Calculated properties

Q: What does DFT-PBEsol give for P42/nmc tetragonal Hf₀.₅Zr₀.₅O₂ containing 6.25% titanium on the metal sites (lattice-matched to the polar phase's (111) plane under +2% biaxial strain, own minimum-energy orientation, cation disorder from a single Hf₁₅Zr₁₅Ti₂O₆₄ SQS) (remark: not checked against measurements; the tetragonal cell is distorted, and is tetragonal only on average)?
A: The smallest pseudocubic lattice constant is 5.044 Å, the median of the three pseudocubic lattice parameters is 5.099 Å and the maximum pseudocubic lattice parameter is 5.218 Å.

Q: What does optB88-vdW//rev-vdW-DF2 give for the reaction W(CH3)6(g) + 2 SiH3CH3(g) → WSi2(s) + C2H6(g) + 6 CH4(g) (remark: this method missed its lab check, putting depositions too far uphill)?
A: The electronic energy change of the reaction, ΔE is -7.70 eV, the ΔG at 200 °C with each gas at 1 bar is -9.41 eV, the ΔG at 300 °C with each gas at 1 bar is -9.83 eV and the ΔG at 400 °C with each gas at 1 bar is -10.24 eV.

Q: What does DFT-r2SCAN give for an iron-on-lanthanum substitution in hexagonal lanthanum sesquioxide (energetically preferred configuration in each charge state) (remark: the supercell may bias an open shell's anisotropy; not checked against measurements)?
A: The change in formation energy per unit tensile biaxial strain in the (001) plane for charge state +2 with the Fermi level at the valence band maximum is 202 meV/%, the lowest slope of formation energy vs. tensile strain among defect orientations, uniaxial stress along [100], charge +2, Fermi level at the valence band maximum is 22 meV/% and the max ∂E_form/∂ε for [100] uniaxial stress, tension positive, maximum taken over orientations, charge state q = +2, εF = VBM is 72 meV/%.

Q: What does ωB97M-V//PBE0-D3(BJ) give for the gas-phase reaction YCl2(NHMe) → YCl2 + NHMe (remark: not checked against measurements)?
A: The ΔH_diss(298 K) of the bond is 393.1 kJ/mol, the reaction Gibbs energy, ΔrG, at T = 298 K and p = 1 bar is 344 kJ/mol, the reaction Gibbs energy, ΔrG, at T = 500 K and p = 1 bar is 310 kJ/mol and the reaction Gibbs energy, ΔrG, at T = 700 K and p = 1 bar is 275 kJ/mol.

Task: estimate the RPBE//rev-vdW-DF2 result for the reaction MoI4* → MoI3* + I* on Si-terminated tetragonal MoSi2(112) (remark: it probably has a faster way to split; no saddle, as the path falls straight to the products; further bonds break past the saddle).
Answer: maximum energy along the proposed reaction path, relative to the adsorbed reactant 0.06 eV and highest energy on the proposed pathway, relative to the vapor-phase reactant -1.60 eV

Q: What does r2SCAN+rVV10 give for the etch step (*Si)GeF3 + *Si-F → *Si + *Si + GeF4(g) (GeF4 leaving, with a neighbour's F; once the site has reacted with 2 F2; Ge in place of the reacting Si atom) on Si(100)-(2×1), with one F on each dimer atom (1.18 nm² cell) (remark: this method missed its lab check on barriers)?
A: The energy barrier is 2.48 eV, the ETS − E_products(ads) is 0.48 eV and the overall activation energy with desorption included, taken as the largest climb from any state to a later one is 2.53 eV.

Task: estimate the a collision-limit estimate on PBE0-D3(BJ) result for the gas-phase reaction [LuF3]2 → 2 LuF3 (remark: not checked against measurements).
Answer: log10 of an upper bound on the high-pressure rate constant in s⁻¹ at 200 °C -10.0, log10 of an upper bound on the high-pressure rate constant in s⁻¹ at 300 °C -5.0 and log10 of an upper bound on the high-pressure rate constant in s⁻¹ at 400 °C -1.5

Q: What does optB88-vdW//rev-vdW-DF2 give for the reaction Al(C2H5)(EtCp)* → Al(EtCp)* + C2H5* on Al/Ni-terminated NiAl(110) (remark: this method puts whole depositions too far uphill)?
A: The reaction energy for separately adsorbed reactants and products is -0.08 eV.

Task: estimate the r2SCAN ΔSCF result for a Ga atom (with a share of the trapped electrons; neighbours O at 1.89, 1.94 and 1.95 Å; nearest metal Ga at 2.49 Å; 1.63 Å from the defect) at an O vacancy holding one H (charge -1; as H on metal; the missing O was bonded to 3 Ga; nearest metals Ga at 1.6 Å, Ga at 1.6 Å, Ga at 2.1 Å, Ga at 3.3 Å and Ga at 3.4 Å) in amorphous Ga2O3 (remark: not checked against measurements; a learned potential made the glass; metals trap two of the electrons, and in HSE06 such forms are almost never as stable as charge +1; without the cell's charged background, about 0.2 eV higher per unit of positive charge).
Answer: ΔBE(Ga 2p) relative to the Ga mean in the defect-free film -0.16 eV

Task: estimate the DFT-r2SCAN result for off-center H_Si in orthorhombic zirconium disilicide in Cmcm (Wyckoff 4c site of Si, shortest interatomic distance 2.60 Å (to Si)).
Answer: relaxation volume V_rel calculated with a supercell of 216 lattice sites -0.8 Å3, shortest defect–Zr distance 2.03 Å, off-center displacement of the H defect atom 1.23 Å and net atomic charge of the H defect atom from Bader analysis -0.48 e

Q: What does PBEsol + Landauer transport give for Mg segregated at the fcc Ir Σ5 (210)[001] symmetric tilt GB (solute in place of Ir, solute density per area 1.21 nm⁻²) (remark: the same calculation in r2SCAN missed its lab check on pure metals' clean boundaries; may not be converged)?
A: The RA_doped − RA_clean is 0.071 fΩ m², the RA product is 0.519 fΩ m², the 1 − T̄ (T̄ = mean electron transmission probability) is 51.8 % and the ballistic Landauer conductance per unit area is 0.9969 ×10¹⁵ S/m².

Task: estimate the DFT-r2SCAN result for ZrO₂:Ca (Pca2₁, 3.12% cation-site substitution, 1.56% of O sites vacant for charge balance) (Zr₃₁CaO₆₃ SQS (one configuration), (111) film strained biaxially by -1%, collective polarization reversal, anions crossing the cation planes, Pbcm-mediated) (remark: the same calculation in r2SCAN+rVV10 missed its lab check; real films switch at far lower fields).
Answer: Ec (intrinsic, max. path slope, forward) 15.4 MV/cm and backward intrinsic coercive field (maximum-slope estimate from the switching path) 15.4 MV/cm

Q: What does rev-vdW-DF2 give for the surface reaction Ti(NH₃)F₃(ads) → Ti(NH₂)(HF)F₂(ads) on TiN(100) with N/Ti termination (remark: this method missed its lab check; no saddle, and the path may rise further)?
A: The maximum energy along the proposed reaction path, relative to the adsorbed reactant is 1.54 eV.

Task: estimate the r2SCAN+rVV10//rev-vdW-DF2 result for the reaction Rh(MeCp)(chd)* + O* → Rh(chd)* + cyclo[C(CH3)(O)CHCHCHCH]* on Rh(211) (chd: 1,3-cyclohexadiene) (remark: the same calculation in rev-vdW-DF2 missed its lab check; the barrier may be too low, as DFT didn't follow the whole path; only an estimate, as no saddle converged; the slab's lower magnetic state isn't used).
Answer: E_act vs. separately adsorbed reactants 1.23 eV

Q: What does PBEsol ΔSCF on r2SCAN+rVV10 geometries give for a C atom (in C14H17Ru; bonded to 3 H and C) of the adsorbed product of the step Ru(EtCp)2 → C14H17Ru* + H* (Ru(EtCp)2 dissociates at a C-H bond of an ethyl's CH3) on clean Ru(0001) surface (areal coverage of 0.99 per square nanometer) (remark: its lab check passed, but had no case like this; the product may have lower forms; the hole is probably overscreened in this small cell; a charge-transfer final state, so the main line may lie higher)?
A: The C 1s binding energy (referenced to the Fermi level, calibrated to one measured line) is 285.84 eV.

Task: estimate the DFT-HSE06 result for a platinum-on-hafnium substitution in monoclinic ordered Hf₀.₅Zr₀.₅O₂ in Pc (net spin moment: 0 μB for charge -2, 1 μB for charge -3, metastable defect configuration for charge -2) (remark: it has rearranged away from the named sites; one charge is never the lowest (negative U); the host also self-traps holes; such energies were too low in their lab check).
Answer: classical (Franck-Condon) emission energy for radiative hole capture at charge -3 2.36 eV

Task: estimate the scalar-relativistic r2SCAN result for the isolated neutral Li–Ba diatomic system (most stable electronic state found within the spin-unrestricted approach) (remark: spin-contaminated, so the true ground state's may differ).
Answer: N↑ − N↓ at 2.6 Å separation 1, N↑ − N↓ at 2.8 Å separation 1 and N↑ − N↓ at 3 Å separation 1

Q: What does DFT-HSE06 give for a magnesium-on-lithium substitution in ferroelectric lithium metaniobate in R3c (remark: a further charge may be stable; this method missed its lab check)?
A: The highest thermodynamically stable charge state is 1 e and the lowest stable charge state is 0.00 e.

Task: estimate the transition-state theory on optB88-vdW//r2SCAN+rVV10 result for the reaction [C2H5S]* + HfCl4 → Cl* + [C2H5S]HfCl3 at a full inhibitor layer of ethanethiol (bound by EtSH → C2H5S* + ½ H2; 6.1 per nm²) on clean Cu(111) surface (in-plane cell area 1.48 nm², pressure of the gas 10 Pa) (remark: not checked against measurements; a lower path may exist; from a constrained structure, not a true saddle; the top may be a constrained point on the way into the layer; with estimated vibrations).
Answer: Arrhenius activation energy for reaction from the adsorbed state (250 °C) 1.24 eV, log10(k/s⁻¹) from the adsorbed state at 250 °C 0.8, log10 kr (reverse reaction, kr in s⁻¹) at 250 °C 11.7 and log10 of the reaction probability at 250 °C -12.8

Task: estimate the PBEsol on HSE06 geometries result for the nitrogen vacancy in aluminium nitride (charge 0, spin 1/2, about Cs symmetry, nucleus: Al with 4 N at 1.88 to 1.89 Å, 3.05 Å from the atom with the most spin).
Answer: ²⁷Al nuclear quadrupole coupling constant (NQCC) 1.61 MHz and site spin magnetisation (Voronoi-cell integration) 0.010 electrons

Q: What does ωB97M-V//ωB97X-D3(BJ) give for cleavage of free CF₂BrCF₂Br⁺ into CF₂BrCFBr and F with the charge retained on the F fragment (parent molecule: 1,2-dibromotetrafluoroethane) (remark: not checked against measurements)?
A: The ΔE of dissociation at 0 K is 11.81 eV.

Q: What does DFT-r2SCAN give for an O atom (bonded to 3 Ga; 2.84 Å from the defect) at an O vacancy holding two H (charge +2; as one H on metal and a hydroxyl; the missing O was bonded to 2 Ga and 1 Zn; nearest metals Ga at 1.9 Å, Ga at 2.0 Å, Zn at 2.9 Å, Ga at 3.3 Å and Ga at 3.3 Å) in amorphous oxide with a metal composition of In:Ga:Zn = 1:3:2 (remark: not checked against measurements; a learned potential made the glass; without the cell's charged background, about 0.2 eV higher per unit of positive charge; with the core hole its sign may differ)?
A: The O 1s binding energy shift in the initial-state approximation, relative to the O mean in the pristine film is 0.91 eV and the initial-state ΔBE(O 1s) vs. the same atom without the defect is 0.36 eV.

Q: What does PBEsol + Boltzmann transport give for ideal flat HfSi(010) surface in the FeB-type phase, free of adsorbates ((1×1) slab) (remark: the same calculation in r2SCAN missed its lab check on pure metals)?
A: The complement of the specularity parameter, 1 - p (0 for specular scattering) is 0.357, the direction-averaged (ρ − ρ_bulk)·d per surface of a thick film is 22.16 μΩ cm nm, the thickness-normalised excess resistivity Δρ·d for one surface of a thick film, current in the [001] direction is 28.52 μΩ cm nm, the thickness-normalised excess resistivity Δρ·d for one surface of a thick film, current in the [100] direction is 16.10 μΩ cm nm, the fraction of drift momentum lost in electron scattering, 1 - p, before relaxation (0 if specular) is 0.349 and the resistivity increase due to surface scattering times film thickness, per surface, for thick films with specularity set to zero is 62.04 μΩ cm nm.

Task: estimate the r2SCAN+rVV10 result for 2-atom Mo cluster supported on α-cristobalite SiO₂(101) with a single-silanol density of 4.9 nm⁻² (minimum-energy piled-up or vertical arrangement).
Answer: minimum Mo–Mo distance within the cluster 2.01 Å, d_min to surface O 2.42 Å, total Bader charge of the cluster 0.21 e, Σm_Hirshfeld over the cluster atoms (spin only) 0.3 Bohr magnetons and adhesion energy relative to the free cluster frozen in its supported geometry (positive = bound) 1.01 eV